## InGaZnO4 with an amorphous structure, O atom (bonded to 1 In and 3 Zn; 3.05 Å from the defect) at interstitial H (charge -1; as H on metal; nearest metals Zn at 1.7 Å, Zn at 1.7 Å, Ga at 2.2 Å, In at 2.8 Å and In at 3.0 Å)
HSE06 on r2SCAN geometries results
remark: such values missed their lab check; a learned potential made the glass; usually not the lowest form at this charge
¹⁷O C_Q: -2.02 MHz